Calculated properties

Within HSE06, Y2BiIn3O9 (P63cm) is found to have a K_HSE06 of 153 GPa, a shear modulus (HSE06) of 62 GPa and an elastic modulus E at the HSE06 level of 163 GPa.